DFT results

- Ru (0001), bare, reaction HfCl4 → HfCl3* + Cl* at a full inhibitor layer of pivalic acid (bound by tBuCOOH → C5H9O2* + ½ H2; 3.8 per nm²), 1.57 nm² periodic slab, gas held at 10 Pa: transition-state theory on optB88-vdW//r2SCAN+rVV10 (remark: not checked against measurements; from a constrained structure, not a true saddle; the top may be a constrained point on the way into the layer; with estimated vibrations) log10(net TOF / s⁻¹) at 150 °C, without competing reactions 0.7, log10(net TOF / s⁻¹) at 250 °C, without competing reactions -1.9, log10(net TOF / s⁻¹) at 350 °C, without competing reactions -3.7
- gas-phase reaction AlH2(NiPr2) → AlH3 + iPrN=CMe2: ωB97M-V//PBE0-D3(BJ) (remark: not checked against measurements; the saddle lies below the separated products) ΔH‡ (298 K), one step 125.3 kJ/mol, Gibbs free energy of activation at 298 K and 1 bar (one step) 127 kJ/mol, Gibbs free energy of activation at 500 K and 1 bar (one step) 128 kJ/mol, Gibbs free energy of activation at 700 K and 1 bar (one step) 128 kJ/mol
- monoclinic (P21/c) ZrO2 with La on 6.25% of the cation sites and Nb on 6.25% of the cation sites, clamped to the polar phase's (001) plane at +2% biaxial strain, in its own lowest orientation, one quasi-random Zr28La2Nb2O64 cell: HSE06 on r2SCAN+rVV10 geometries (remark: not checked against measurements) calculated E_gap (counting any defect levels) 4.57 eV
- Ti_3 cluster on monolayer WSe₂, without surface reaction: rev-vdW-DF2 (remark: the same calculation in r2SCAN+rVV10 missed its lab check; rests on an intact structure that is metastable against reacting with the surface) energy of the heaped or upright form less the flat-lying form 2.00 eV
- w-Al₀.₇₅Sc₀.₂₅N:(Zn,O) with Zn substituting 8.33% of cations and O substituting 8.33% of anions, no applied stress, one quasirandom Al₃₂Sc₁₂Zn₄N₄₄O₄ supercell, single-domain homogeneous reversal by way of the h-BN-type structure: r2SCAN+rVV10 (remark: this method missed its lab check; real films switch at far lower fields) ideal coercive field from the steepest point of the switching energy profile, forward 17.6 MV/cm, intrinsic coercive field from max. dE/dP along the path, backward switching 16.2 MV/cm
- gas-phase reaction ReI2 → ReI + I: a collision-limit estimate on PBE0-D3(BJ) (remark: not checked against measurements; a ground state's spin is unsure) upper limit of log10 k∞ (k∞ in s⁻¹) at 200 °C -19.7, upper limit of log10 k∞ (k∞ in s⁻¹) at 300 °C -13.3, upper limit of log10 k∞ (k∞ in s⁻¹) at 400 °C -8.8
- low-density amorphous InGaZnO₄ (5.53 g/cm³), Ga atom (bonded to 5 O; 3.67 Å from the defect) at interstitial H (charge -1; as H on metal; nearest metals In at 1.9 Å, In at 2.0 Å, Zn at 2.2 Å, Ga at 3.2 Å and Zn at 3.3 Å): LAK on r2SCAN geometries (remark: such values missed their lab check; a learned potential made the glass; usually not the lowest form at this charge) ⁷¹Ga quadrupole coupling constant (C_Q) -23.1 MHz
- amorphous SiO₂ surface bearing 4.1 OH groups per nm², reaction O-[C2H6ClSi]* + Hf(NMe2)4 → O-Hf(NMe2)3* + [C2H6ClSi]NMe2 (Hf(NMe2)4 = tetrakis(dimethylamido)hafnium) at a full inhibitor layer of dichlorodimethylsilane (bound by SiMe2Cl2 + H* → SiC2H6Cl* + HCl; 2.8 per nm²), less one molecule per cell,, 1.45 nm² periodic slab, gas held at 10 Pa: transition-state theory on optB88-vdW//r2SCAN+rVV10 (remark: not checked against measurements; from a constrained structure, not a true saddle; one patch of a glass that a learned potential made; the slab has a lower form; the true top may be higher; with estimated vibrations) log10(net TOF / s⁻¹) at 150 °C, without competing reactions -4.4, log10(net TOF / s⁻¹) at 250 °C, without competing reactions -4.6, log10(net TOF / s⁻¹) at 350 °C, without competing reactions -4.7
- zinc-blende ZnSe (F-43m), Br on Se's site: DD-RSH-CAM (remark: this method missed its lab check) most positive stable charge 1 e, lowest stable defect charge state 0.00 e
- dissociative electron attachment to gas-phase SiCl₂(NiPr₂) yielding Cl⁻ and SiCl(NiPr₂): B2GP-PLYP-D3(BJ)//ωB97X-D3(BJ) (remark: not checked against measurements) thermodynamic threshold (T = 0 K) -0.80 eV
- monoclinic hafnium dioxide (#14), substitutional Al on the Hf site next to a vacant O site, charge +1, on the O site with 3 Hf at 2.04 to 2.14 Å, atom: Hf with 6 O at 2.02 to 2.20 Å, 2.3 Å from the defect: DFT-r2SCAN ground-state partial charge on hafnium from Bader analysis 2.59 e, shift in the QTAIM atomic charge of Hf from its value in the defect-free crystal -0.06 e
- Ru in place of one Al atom 4.9 Å below the Al/Sc-terminated Al3Sc(111) surface: BEEF-vdW on rescaled rev-vdW-DF2 geometries (remark: the same calculation in rev-vdW-DF2 missed its lab check on pure metals) substitutional formation energy E_form (Ru supplied by solid ruthenium, Al removed to solid aluminum) -0.18 eV